Calculated properties

ZnInAlTe4 [I-4], substitutional zirconium on the indium site (Zr_In), sublattice concentration 1/5; HSE; substitutional energy 0.1 eV
Ag5Sn [Cmmm], (010)-oriented surface, 18.1 Å thick film; r²SCAN; surface energy 1.1 J/m^2
TiAl2 [Cmmm], substitutional ruthenium on the aluminum site (Ru_Al) (site 1 of 3), 12.5% Ru doping; v2-sregTM; density of states within about 0.4 eV of the Fermi energy 0.700 states/eV per atom
InAlAsSb [R3m]; SevenNet-0+D3(BJ) (machine-learned potential); enthalpy of formation -0.1 eV per atom
Fe2Co2Ge [R-3m], (0001)-oriented surface, 8.2 Å thick film; r²SCAN; electron work function 4.0 eV
Sc4GeTe4 [C2/m], (110)-oriented surface, 15.1 Å thick film; DFT-LDA (remark: doubtful: it includes the strain energy of another functional's geometry); surface energy 1.1 J/m^2
HfZrCS [P63mc], neutral interstitial zirconium (Zr_i), periodic cell with 32 atoms; HSEsol; density of states within about 0.4 eV of the Fermi energy 0.245 states/eV per atom
ordered Cd0.5Hg0.5Te [P3m1], substitutional bismuth on the tellurium site (Bi_Te) (site 4 of 6), sublattice concentration 1/24; BLYP (remark: doubtful: the moment doesn't fit the electron count, so bands are partly filled on this k-mesh); total spin moment m_s of the cell 0.669 μ_B; highest spin magnetic moment among all atomic sites 0.201 μ_B
SbSeCl [R-3m], sheet, 1 layer; HSE06+D3; mean distance to the closest neighbouring atom 2.791 Å; out-of-plane distance between the outermost atoms 3.213 Å; lattice constant a 3.979 Å
Hf2TiGeO8 [P2], neutral interstitial titanium (Ti_i), periodic cell with 36 atoms; SCAN+rVV10; total spin moment m_s of the cell 2 μ_B; highest spin magnetic moment among all atomic sites 0.866 μ_B
Li2CuRhO4 [P2/m], Au substituting for Cu, 1 in 4; r2SCAN-L (remark: doubtful: it includes the strain energy of another functional's geometry); substitutional energy 1.7 eV
GdGa2 [P6/mmm], (11-20)-oriented surface, 4.2 Å thick film; r²SCAN (remark: doubtful: it includes the strain energy of another functional's geometry); surface energy 1.4 J/m^2